{"formula": "monoclinic HgMg₂S₆Zn₃", "sg": "Cm", "xc": "TASK", "calculated largest gap near E_F [eV]": 2.969, "calculated ε(lowest unoccupied) − ε(highest occupied) [eV]": 2.969}
{"formula": "monoclinic In₂NbSe₆Ta₂", "sg": "C2", "case": "point defect Pb_Ta, 1 in 6", "xc": "HSE06", "average DOS within approximately ±0.4 eV of the Fermi level [states/eV per atom]": 0.164}